fluorinated bixbyite In2O3(111), F areal density 3.4 × 10¹⁴ cm⁻², ligand transfer F* + AlCl(CH3)2 → Cl* + AlF(CH3)2, which hands Cl to a top In atom (originally bonded to 3 O and 3 F), 1.78 nm² slab cell by RPBE//r²SCAN+rVV10 (remark: r2SCAN+rVV10 missed its lab check on barriers; a higher saddle may lie on the way; a lower path may exist; the reagent may bind far more strongly at the surface's O; the saddle may be that of another motion) → E_a from the adsorbed state 1.29 eV